the surface reaction HCOOH* → HCO* + OH* on Ru(10$\bar{1}$5) precovered with 1.8 (Cp)/nm² (simulation cell of 1.69 nm² in the surface plane) was studied in rev-vdW-DF2 (remark: this method missed its lab check on clean surfaces' barriers; any barrier to entering the layer is left out), where its energy of the transition state relative to the gas-phase reactant equals -0.76 eV.